Computed values

Compound, Space group, Case, Method, Remark, Result, experiment
Y3ThC4Cl4, Cm, -, r2SCAN+rVV10, -, E_f -1.51 eV per atom, -
cubic yttrium hydride oxide, F-43m, -, r2SCAN, -, mean atomic volume 12.2 Å^3/atom, -
Bi2SbTeI, R3m, -, rev-vdW-DF2, -, density ρ 7.22 g cm⁻³; formation energy with respect to competing phases 95 meV/atom, -
ordered Cs0.2Na0.2Li0.6Cl, Amm2, -, r2SCAN, -, magnetic moment 0.00 μB per atom, -
BaNbO3F, Cmc21, -, r2SCAN, -, ε_elec from r2SCAN 3.80, -
CsAg2PS4, Ama2, -, r2SCAN+rVV10, -, magnetic moment 0.00 μB per atom, -
sofiite (Zn2(SeO3)Cl2), -, -, r2SCAN+rVV10, -, density ρ 3.78 g cm⁻³; formation energy with respect to competing phases -1 meV/atom; cohesive energy per atom 3.46 eV per atom, "density 3.64 g/cm³ (α, orthorhombic, calculated from X-ray cell)"
NbNi5Ga4, P63/mmc, compare: mixture, RPBE, -, volume V from the Hammer–Hansen–Nørskov functional (RPBE) 13.32 Å^3/atom; formation energy computed using the RPBE functional -0.341 eV per atom, -
Au2Sn, Pnma, -, r2SCAN, -, mean atomic volume 21.4 Å^3/atom, -
Sc3SnB, Pm-3m, -, "phonons alone in r2SCAN, at 300 K", -, mean free path of conduction electrons at room temperature with the r2SCAN meta-GGA 12.6 nm, -
MgGeTe2, R-3m, -, HSE06, -, calculated minimum vertical gap between the valence and conduction bands 1.75 eV, -
metaboric acid, P212121, -, r2SCAN+rVV10, -, density ρ 2.69 g cm⁻³; formation energy with respect to competing phases 26 meV/atom; cohesive energy per atom 5.60 eV per atom, "HBO2 (metaborite, P-43n): density 2.47 g/cm³ (measured specific gravity)"
CaHfRh2, Fm-3m, -, r2SCAN, -, E_f -0.64 eV per atom, -
Sr(SCN)2, C2/m, -, r2SCAN, -, density ρ 2.41 g cm⁻³; cohesive energy per atom 5.17 eV per atom, -
La2MnRhO6, C2/m, -, r2SCAN, -, E_f -2.68 eV per atom, -
Na8Ga26N25, P3m1, "wavelength: 633, thickness: 10", r2SCAN, -, "reflectance difference between polarizations at 633 nm 8 points; volume-normalized absorption cross-section of a small spherical particle in water, averaged over λ = 400–700 nm 9.7 μm² per μm³; volume-normalized absorption cross-section of a small spherical particle in water, averaged over λ = 700–1350 nm 33.1 μm² per μm³; ⟨ε_2^inter⟩ (λ = 800–2500 nm) 10.6", -
BaAuHSe, R3m, -, HSE06, -, magnetic moment 0.00 μB per atom, -
Ba2Rh3PdH, R3m, -, isotropic Eliashberg theory in PBEsol, -, T_c (isotropic Migdal–Eliashberg) 0.2 K, -
SrThBr6, Pmma, -, r2SCAN+rVV10, without LO-TO splitting, highest phonon wavenumber at q = 0 (without LO–TO splitting) 179 cm^-1, -
Cs2YInCl6, Fm-3m, -, r2SCAN+rVV10, -, magnetic moment 0.00 μB per atom, -
Mg2Zn2Mo5N9, P-6m2, -, "PBEsol, at 300 K with vibrations", -, "finite-temperature volume V at room temperature (DFT-PBEsol, vibrations included) 9.75 Å^3/atom", -
CaSbS2Br, Pnma, -, r2SCAN, -, calculated energy band gap 1.69 eV, -
In3AsSe2Br2, Imm2, -, "r2SCAN+rVV10, averaged at 300 K", -, direction-averaged hole mass 0.70 m₀, -
LiPdH, P-6m2, -, PBEsol, -, density ρ 5.78 g cm⁻³; Fermi-level density of states 0.16 per eV per atom, -
Cs4LuSc3O8, P1, -, r2SCAN, -, density ρ 4.68 g cm⁻³; formation energy with respect to competing phases 6 meV/atom; cohesive energy per atom 5.52 eV per atom, -
LiAgNb2O6, R3, -, r2SCAN, -, calculated minimum vertical gap between the valence and conduction bands 2.64 eV, -
ordered PbZr0.5Ti0.5O3, I4mm, -, DD-r2SCANH with spin-orbit coupling, -, offset of the lowest direct gap above the band gap computed with DD-r²SCANH 0.45 eV, -
BaAgBr3, Cmcm, -, HSE06, -, calculated energy band gap 3.46 eV, -
Pb2BrCl3, Pmn21, -, r2SCAN+rVV10, -, mean atomic volume 26.5 Å^3/atom, -
Cs2PoBr6, Fm-3m, -, r2SCAN+rVV10, -, magnetic moment 0.00 μB per atom, -
TaNbSn, Cmcm, element: Sn, "PBEsol, harmonic", -, "lowest zone-centre optic phonon wavenumber calculated with PBEsol (negative when imaginary) 88 cm^-1; highest Γ-point phonon frequency without LO-TO splitting (PBEsol) 216 cm^-1; PBEsol-calculated frequency of the lowest-lying cell-doubling phonon (negative for an unstable mode) 63 cm^-1; most negative phonon frequency (PBEsol, 0 if no imaginary modes) 0 cm^-1; ω_max (PBEsol phonons) 222 cm^-1; PBEsol mean phonon frequency ⟨ω⟩ 151 cm^-1", -
K5BiMoO4, P-1, -, r2SCAN, -, calculated minimum vertical gap between the valence and conduction bands 0.89 eV, -